Calculated properties

compound & space group & system & method & cell volume per atom [Å³/atom] \\
\hline
Hf$_{2}$SeSH$_{4}$ & P4/mmm, No. 123 & - & PET-MAD-S 1.6 (machine-learned potential) & 19.2 \\
strontium zirconium niobium oxide Sr$_{2}$ZrNbO$_{6}$ & I4/m, No. 87 & +2.4% biaxial strain in the (100) plane & DFT (LDA) & 13.4 \\